Calculated properties

crystal & system & functional & Zr effective coordination number & average bond length lav of Zr [Å] & O effective coordination number & average bond length lav of O [Å] \\
\hline
antipolar orthorhombic Pbca ZrO2 with 1.56% uncompensated O vacancies on the O sites & Zr32O63 cell, energetically most favorable orientation of this phase when held to the polar phase's (111) plane at -2% equibiaxial strain & r2SCAN+rVV10 & 6.7 & 2.134 & 3.4 & 2.132 \\